SnZrBr6 in R-3, (11-20) surface, 6.8 Å film by r2SCAN+D3(BJ)-ATM -> VBM depth below vacuum 6.9 eV
Ga4N2PAs in Cm, (010) surface, 5.3 Å film by r2SCAN+D4 -> VBM depth below vacuum 5.4 eV
Ag2 Cr1 F8 Ga1 in No. 65, (010) surface plane, 11.4 Å thick layer by DFT-HSE06 -> VBM depth below vacuum 8.1 eV
Sn2Ge3C in Imm2, (100) surface, 7.8 Å film by DFT-PBEsol -> VBM depth below vacuum 4.4 eV
C2N2H5Cl in No. 36, 2D sheet, 2 layers thick by HISS (remark: doubtful) -> VBM depth below vacuum 8.9 eV
F2 O6 P2 Ti1 in No. 147, 2D sheet, 2 layers thick by DFT (LDA) -> VBM depth below vacuum 8.6 eV
Cd4HgS4Se in R3m, (11-20) surface, 8.3 Å film by r2SCAN+D3(BJ) -> VBM depth below vacuum 6.1 eV
thortveitite-type Ca2As2O7, (110) surface plane, 5.5 Å thick layer by DFT-HSE06 (remark: doubtful: the cells may differ in a second way, such as a distortion that only some of them made, so their differences needn't come from the stated change) -> VBM depth below vacuum 7.9 eV
Al2 In3 P5 in No. 5, (100) surface plane, 4.5 Å thick layer by DFT-HSE06 -> VBM depth below vacuum 6.0 eV
Ca1 Co1 H6 Li1 in No. 216, (110) surface plane, 9.4 Å thick layer by DFT (LDA) -> VBM depth below vacuum 5.0 eV
NaReO4 in I41/a, (101) surface, 9.8 Å film by DFT-PBEsol -> VBM depth below vacuum 7.1 eV
Lu1 O6 Sc1 Y2 in No. 14, (010) surface plane, 8.2 Å thick layer by DFT-r2SCAN -> VBM depth below vacuum 5.7 eV
Au1 La1 S2 in No. 166, (10-10) surface plane, 7.7 Å thick layer by DFT-PBEsol -> VBM depth below vacuum 4.4 eV
Al1 As1 B2 P2 in No. 5, (100) surface plane, 10.3 Å thick layer by DFT (LDA) -> VBM depth below vacuum 5.0 eV
Al2 S1 Si1 in No. 122, (110) surface plane, 3.9 Å thick layer by DFT-r2SCAN -> VBM depth below vacuum 5.4 eV
Ba1 N3 W1 in No. 12, (010) surface plane, 7.7 Å thick layer by DFT-HSE06 -> VBM depth below vacuum 3.3 eV